According to DFT-HSE06, C on O's site near the interface of amorphous Al2O3 on bixbyite In2O3(001) (2.5 Å into the bixbyite In2O3 from interface 1) (remark: one site in one model; includes a wider rearrangement of the stack; this method missed its lab check) has a +4/+2 ionization level above the VBM of bixbyite In2O3 of 2.24 eV.